Calculated properties

## Sc-Ag-In compound ScAg2In4 (P4/mmm)
r2SCAN results
formation energy: -0.24 eV/atom

## La6IrO12 (R-3)
vdW-DF-cx results
remark: doubtful: it includes the strain energy of another functional's geometry
formation energy: -3.10 eV/atom

## Sr3AsSb (Pmmn)
rev-vdW-DF2 results
formation energy: -1.11 eV/atom

## Ru-Au-Al compound Ru2AuAl3 (Cmmm)
PBEsol results
formation energy: -0.65 eV/atom

## ordered Ga0.5Al0.5As (Pmm2)
PBEsol results
formation energy: -0.37 eV/atom

## Mg-Pt-Cu-Ga compound MgPtCuGa (F-43m)
rVV10+SOC results
formation energy: -0.41 eV/atom

## Sc6HfZrCu4 (I4/mmm)
HSE06 results
formation energy: -0.17 eV/atom

## molybdenum vanadium carbide MoV2C2 (R-3m)
AM05 results
formation energy: -0.32 eV/atom

## Pb3GeO (Imma)
MACE-MPA-0 (machine-learned potential) results
formation energy: -0.27 eV/atom

## magnesium cadmium oxide Mg2CdO3 (P4_2/mmc)
HSE06 results
formation energy: -2.07 eV/atom

## Hf-Pd-Au compound Hf2PdAu (Fm-3m)
PBEsol results
formation energy: -0.52 eV/atom

## A15 Nb3Ir
PBEsol results
formation energy: -0.43 eV/atom